Calculated properties

With DD-PBE0 on HSE06 geometries, we obtain for the V_Y–V_O complex in cubic yttrium sesquioxide (charge 0, spin 1/2, on the Y site with 6 O at a mean 2.28 Å, about C1 symmetry, nucleus: O with 3 Y at 2.18 to 2.21 Å, 3.18 Å from the atom with the most spin) (remark: this charge is never the stable one) an isotropic ¹⁷O hyperfine coupling a of -4.35 MHz, an axial ¹⁷O hyperfine coupling b (A∥ = a + 2b) of -3.93 MHz, a quadrupole coupling eQVzz/h of ¹⁷O of -0.75 MHz and a net spin on the atom (in its Voronoi cell) of 0.021 electrons.
Calculations on splitting of chemisorbed AlHI into adsorbed AlH and an iodine adatom on Al-terminated NiAl(100) with rev-vdW-DF2 (remark: this method missed its lab check) yield an activation barrier from the adsorbed reactant of 0.11 eV.
Calculations on the reaction HCl(g) → HCl(surface, split or whole) on initially bare anatase TiO2(101), after adsorbing 7.8 HCl per nm² (1.16 nm² cell) with HSE06//r2SCAN+rVV10 (remark: not checked against measurements; a rebuilt layer, which a real surface needn't reach) yield a mean reaction energy (from zero up to this coverage) of -0.70 eV and a mean reaction energy (from 5.2 per nm² up to this coverage) of -0.15 eV.
Calculations on (10-10) cleavage with Cu replacing Ta atoms at the fracture plane in hexagonal tantalum(III) nitride (space group P-6m2) (WC-type structure, 2.95 Cu per nm² or 1 per 4 primitive surface cells, neutral cell, cleaved between planes 1.70 Å apart, N-terminated on one side and Ta-terminated on the other) with PBEsol on rescaled r2SCAN geometries (remark: not checked against measurements; may be of another magnetic state) yield a change in the rigid work of separation per Cu atom (from the pure crystal's) of -3.57 eV, a peak traction (in rigid separation, estimated at r2SCAN's peak opening) of 44.4 GPa and a relative change in the peak traction (from the pure crystal's, estimated at r2SCAN's peak opening) of -29.5 %.
Calculations on a Ga atom (bonded to 4 O; 3.55 Å from the defect) at interstitial H (charge +1; as a hydroxyl; nearest metals Ga at 2.3 Å, Zn at 2.5 Å, Ga at 2.7 Å, In at 2.7 Å and Ga at 3.0 Å) in a-In–Ga–Zn–O with cation ratio In:Ga:Zn = 3:2:1 with r2SCAN meta-GGA (remark: not checked against measurements; a learned potential made the glass; without the cell's charged background, about 0.2 eV higher per unit of positive charge; with the core hole its sign may differ) yield an initial-state Ga 1s binding-energy shift (relative to its element's mean in the defect-free film) of 0.37 eV and an initial-state Ga 1s binding-energy shift (relative to the same atom without the defect) of -0.02 eV.
Calculations on interstitial molecular O2 in amorphous indium gallium oxide (In:Ga = 3:1) (mean for sites next to voids, Fermi energy at the conduction band edge, with respect to gaseous O2) with HISS (remark: a learned potential made the glass; not checked against measurements, and a related check on crystals missed; without dispersion) yield a formation energy (charge 0) of 1.43 eV, a formation energy (charge -1) of 0.31 eV and a formation energy (charge -2) of -0.26 eV.
With r2SCAN meta-GGA, we obtain for As on Ga's site at the Ga core of the perfect 60° dislocation in GaAs (space group F-43m) (Burgers vector 1/2⟨110⟩, line along ⟨110⟩, glide plane (111), core structure: glide set, with a 5/7 ring and a single period, one defect per 16.0 Å of line) (remark: not checked against measurements) a transition level above the bulk valence band (+2/+1, in the bulk) of 0.22 eV and a transition level above the bulk valence band (+1/0, in the bulk) of 0.61 eV.
Calculations on an O vacancy with 2 N in place of 2 O beside it near the interface of SiO2 on the polar faces of GaN (0.7 Å into amorphous SiO2 from interface 1 (Ga face, (0001), of GaN)) with HSE06 hybrid DFT (remark: one site in one model; involves a charge at which two N have bonded as N2 or its anion; the defect moves or rebonds away from this site) yield a net spin moment (charge state +2) of 0.00 μB.
Calculations on the step NiCl2* + H* → NiCl* + HCl* on Ni2Al3(10-11) with Al termination with rev-vdW-DF2 (remark: this method puts whole depositions too far uphill) yield a reaction energy (each species adsorbed separately) of 1.97 eV.
Calculations on the recoil ejection of Hf from the surface of fluorinated m-HfO2(001), 7.6 F nm⁻² in bridging sites (kick 50° from the outward normal at a random open azimuth to the Hf atom, which has 4 Hf-O and 2 Hf-F bonds to the surface and lies 1.13 Å below the highest atom, 1.06 nm² cell at 0 K) with r2SCAN molecular dynamics (remark: not checked against measurements; may be off, as the trajectory didn't conserve energy well; it probably has to squeeze past another atom; a weaker kick sends it skimming sideways, and might free it in the end; from the kinematics of one elastic head-on hit from behind, so not a sputtering threshold) yield a minimum He ion energy to give the threshold recoil of 403 eV, a minimum Ne ion energy to give the threshold recoil of 94.8 eV, a minimum Ar ion energy to give the threshold recoil of 57.9 eV, a minimum Kr ion energy to give the threshold recoil of 39.8 eV, a minimum Xe ion energy to give the threshold recoil of 35.4 eV and a minimum electron energy to give the threshold recoil of 1260 keV.
With HSE06 ΔSCF on r2SCAN+rVV10 geometries, we obtain for a surface O atom (bonded to Zr, and to Zr of the adsorbate; accepting an H bond from O; 0.4 Å above the adsorbate-free surface's top heavy atom) beside the adsorbed product of the step O-Zr(NMe2)3* → O-Zr(NMe2)(NMeCH2)* + HNMe2 (earlier: Zr(NMe2)4 binds at O-H and loses NMe2 as HNMe2) on hydroxylated monoclinic ZrO2 (-111) facet with 4.5 μ-OH groups per nm² (surface concentration Γ = 0.75 nm⁻²) (remark: its lab check passed, but had no case like this; the product may have lower forms) a core-level O 1s binding energy (from the vacuum level of the adsorbate-free surface, calibrated to one measured line) of 534.34 eV and a core-level O 1s binding-energy shift (relative to the substrate's own line) of -0.29 eV.
Calculations on Co₁ on 3% biaxially strained (tensile) monolayer WSe2 with rev-vdW-DF2 (remark: the same calculation in r2SCAN+rVV10 missed its lab check on barriers; a lower route may have been missed; the adatom is metastable, as it's lower once it enters or rearranges the surface) yield a hopping diffusion barrier in the easiest direction of 0.869 eV.
Calculations on the bimolecular gas-phase addition step SiH2Cl2 + RuOF4 → Ru(SiH2ClO)ClF4 with PBE0-D3(BJ)//ωB97X-D3(BJ) (remark: not checked against measurements; spin-contaminated; part of the path wasn't followed, so the barrier may be higher) yield an activation enthalpy at 298 K (from separated reactants, singlet path) of 124.3 kJ/mol.
With rev-vdW-DF2 on r2SCAN+rVV10 geometries, we obtain for the reaction Si-O + HF → Si-F + H-O of one molecule with one Si-O bond in amorphous La2Si2O7 (at one 1.64 Å bond picked for a low product, with the attacked Si bonded to 4 O, and the leaving O to 1 Si and 2 La at angles of 96° and 108° to the bond) (remark: barely checked against measurements; a learned potential made the glass; other bonds change too; probably about 0.2 eV too low, to judge by coupled cluster on molecules; the search is unsure in glasses with a metal; the highest of 2 saddles; a higher saddle may lie on the way) a transition-state energy (relative to the free gas and the empty glass) of 0.27 eV.
Calculations on Zn_i in cubic Ga3AlP4 (space group P-43m) (atomically ordered alloy) with r2SCAN meta-GGA (remark: the guest may have taken a host atom's site) yield a Bader charge of the Zn atom (defect charge 0) of 0.61 e.
With binary-encounter-Bethe (BEB) theory on G0W0 levels//ωB97X-D3(BJ), we obtain for gaseous SbH2(NHMe) (name: dihydrido(methylamido)antimony) (remark: not checked against measurements) an electron-impact ionization rate coefficient (Maxwellian electrons, kT = 2 eV) of 4.7e-16 m³/s, an electron-impact ionization rate coefficient (Maxwellian electrons, kT = 3 eV) of 3.4e-15 m³/s, an electron-impact ionization rate coefficient (Maxwellian electrons, kT = 5 eV) of 1.9e-14 m³/s and an electron-impact ionization rate coefficient (Maxwellian electrons, kT = 10 eV) of 9e-14 m³/s.
With LC-ωPBE-D3(BJ)/SMD//B3LYP-D4, we obtain for the aqueous cleavage of the Si-Si bond of SiH(OH)-Si on an edge of a ten-atom cage cut from silicon and capped with H, as on a (100) face (a cluster model of silicon) by F⁻ with NH4⁺ (3 further explicit waters, etchant at 1 mol/L, its parts already together, associative path) (remark: this method missed its lab check) a Gibbs energy of the reactant complex relative to the separated reactants (25 °C) of 14.7 kJ/mol, a Gibbs energy of the first transition state relative to the separated reactants (Si-F forms, 25 °C) of 49.6 kJ/mol, a Gibbs energy of the first intermediate relative to the separated reactants (adduct, 25 °C) of 37.0 kJ/mol, a Gibbs energy of the second transition state relative to the separated reactants (Si-Si breaks, 25 °C) of 68.0 kJ/mol, a Gibbs energy of the second intermediate relative to the separated reactants (with the bond broken and a new group on the center, 25 °C) of 58.7 kJ/mol and a Gibbs energy of the third transition state relative to the separated reactants (H transfer, 25 °C) of 60.2 kJ/mol.
Calculations on a parallel bilayer of MoSi2N4 in AbBcBbA BcCaCcB stacking (under a vertical pressure of 4 GPa, sites lettered from the bottom, anions in capitals) with HSE06-D3(BJ) on r2SCAN+rVV10 geometries (remark: not checked against measurements) yield an electrostatic potential step (vacuum above minus below) of 236.6 mV.
With rev-vdW-DF2, we obtain for Ir(CH2CHCHCH2)Cp adsorbed on Ir(111) precovered with 5.6 CO per nm² (simulation cell of 1.61 nm² in the surface plane) a shortest bond from adsorbate C to surface Ir of 2.28 Å, a longest Ir-C bond length within the adsorbate of 2.33 Å and a longest C-C bond length within the adsorbate of 1.48 Å.
Calculations on the intermediate minimum on the reaction profile for In–N scission by HF2⁻ in the water-solvated InN model cluster In(NH2)2(NH3)-NHIn(NH2)2(NH3) (3 further explicit waters, etchant at 1 mol/L, a path on which the metal first binds the new group; at this point: with the bond whole and a new group other than water on the metal) with ωB97M-V/SMD//B3LYP-D4 yield a In-N Wiberg bond order (bond to the leaving group) of 0.41, an intrinsic atomic orbital charge on the central In of 1.46 e and an intrinsic atomic orbital charge on the leaving N of -1.01 e.
Calculations on an O atom (bonded to 2 In and 2 Zn; 3.34 Å from the defect) at an O vacancy (charge +2; the missing O was bonded to 1 In, 1 Ga and 2 Zn; nearest metals Zn at 1.9 Å, Zn at 2.2 Å, Ga at 2.4 Å, In at 2.6 Å and Zn at 3.1 Å) in amorphous In-Ga-Zn oxide (In:Ga:Zn = 5:1:6) with r2SCAN meta-GGA (remark: not checked against measurements; a learned potential made the glass; without the cell's charged background, about 0.2 eV higher per unit of positive charge; with the core hole its sign may differ) yield an initial-state O 1s binding-energy shift (relative to its element's mean in the defect-free film) of 0.02 eV and an initial-state O 1s binding-energy shift (relative to the same atom without the defect) of 0.13 eV.
Calculations on the dissociation of adsorbed CCHCHCHC into adsorbed CHCHCHC and adsorbed carbon on the Mo/Si-terminated tetragonal MoSi2(110) surface with harmonic transition-state theory on r2SCAN+rVV10//rev-vdW-DF2 (remark: the same calculation in rev-vdW-DF2 missed its lab check on barriers) yield a log10 of the forward rate constant in s⁻¹ (200 °C) of 1.1, a log10 of the forward rate constant in s⁻¹ (300 °C) of 3.2, a log10 of the forward rate constant in s⁻¹ (400 °C) of 4.7 and a log10 of the backward rate constant in s⁻¹ (300 °C, per site at unit coverages) of 2.2.
With PBEsol on HSE06 geometries, we obtain for Mn_Si in 3C-carborundum (space group F-43m) (3C polytype, charge 0, spin 3/2, about Cs symmetry, nucleus: Si with 4 C at 1.88 to 1.89 Å, 3.08 Å from the atom with the most spin, mean of 2 alike) (remark: the isotropic part lacks core polarization) an isotropic ²⁹Si hyperfine coupling a of -9.12 MHz and an axial ²⁹Si hyperfine coupling b (A∥ = a + 2b) of -0.79 MHz.
With LAK on r2SCAN geometries, we obtain for chlorine-doped TiO2 in the anatase (I41/amd) structure (Cl on 1.56% of O sites, 9.1×10²⁰ Cl atoms per cm³) (neutral dopant superlattice, lattice fixed at the undoped r2SCAN value, Cs site, without SOC) (remark: the same calculation in HSE06 missed its lab check; another form is close in energy, and other methods may prefer it) a Fermi level above the valence band edge of 3.137 eV, an optical effective mass of the electrons of 0.969 m_e and a unscreened plasma energy of 1.14 eV.
With DFT-LDA, we obtain for a bilayer of GaSe-type GaInS2 (S-Ga-In-S from the bottom) on SnSe2 in AbC CaaC stacking (stacking listed bottom to top, anions in uppercase, layers strained to a common in-plane lattice constant) (remark: not checked against measurements) an energy relative to AbC AbbA stacking of 74.67 meV per unit cell, an interlayer spacing between the facing atomic planes of 3.697 Å and an electrostatic potential step (vacuum above minus below) of -266.4 mV.
Calculations on an O atom (bonded to 3 In and 1 Ga; 2.87 Å from the defect) at an O vacancy holding one H (charge +1; as H on metal; the missing O was bonded to 1 In and 2 Ga; nearest metals Ga at 1.6 Å, In at 2.2 Å, Ga at 2.8 Å, In at 3.4 Å and Ga at 3.6 Å) in amorphous In-Ga oxide (In:Ga = 1:1) with LAK on r2SCAN geometries (remark: such values missed their lab check; a learned potential made the glass; includes a lasting rearrangement of the glass) yield a quadrupole coupling C_Q of ¹⁷O of -2.88 MHz.
Calculations on interstitial H paired with Cl substituting for Mo in cubic molybdenum (space group Im-3m) (supercell size: 108 sites) with PBEsol on rescaled r2SCAN geometries (remark: not checked against measurements) yield a binding energy (of the most stable configuration found, positive if they attract) of 0.576 eV.
With r2SCAN molecular dynamics, we obtain for the recoil ejection of SiF from the surface of F-Si(100)(2×1) with one Si-F bond on each dimer atom (0 K, 1.18 nm² cell, one trajectory: SiF kicked as a whole with 7.925 eV, 50° from the outward normal at random open azimuth, Si 1.51 Å below the topmost atom, 3 Si-Si bonds to the surface) (remark: may be off, as the trajectory didn't conserve energy well) an angle of its flight from the normal (as the SiF2 comes clear) of 38 degrees, a kinetic energy of its lateral motion (as the SiF2 comes clear) of 0.23 eV, a kinetic energy of its rotation and vibration (as the SiF2 comes clear) of 0.57 eV, a kinetic energy of the slab (as the SiF2 comes clear) of 0.93 eV and a largest displacement in the slab (as the SiF2 comes clear) of 1.74 Å.
Calculations on migration of bismuth in the plane of the coincidence interface between Rh(111) and the Ti-terminated (111) face of TiN (near-coincidence 16:13 cell, rotated through 13.9°, TiN layer under -0.4% and -0.4% in-plane strain) with r2SCAN meta-GGA (remark: this method missed its lab check; an idealized interface) yield a segregation energy from its most stable site in bulk Rh (negative if bound) of -0.44 eV.
Calculations on an Ta atom occupying an W site in amorphous W64B20N16 (averaged over sites) with RPBE on r2SCAN geometries (remark: not checked against measurements; a learned potential made the glass; sites were chosen for an easy hop of the host's atom) yield a binding energy to a neighbouring W vacancy (positive if they attract) of 0.36 eV, a barrier to hop into a neighbouring W vacancy of 0.51 eV and an activation energy of the vacancy hop relative to W's own (barrier difference less binding) of -0.60 eV.
With DFT-LDA, we obtain for single-layer SnS-type SiGeSe2 with upper Si/Se and lower Ge/Se atoms (after relaxation of an initially polar structure) (remark: not checked against measurements; another form is lower than the polar one) a calculated band gap of 0.56 eV.
With r2SCAN with HSE06 band edges, we obtain for Ni_Si in zircon-type hafnium(IV) silicate (remark: a charge may not be stable; a lower state may be missing; the carriers may be the host's own; this method missed its lab check) a highest stable charge of 2 e.